Simulation summary

DFT-PBEsol predicts that intermetallic Rh₅Cu in No. 123 has a ρ_0λ along c of 5.981 10⁻¹⁶ Ω m².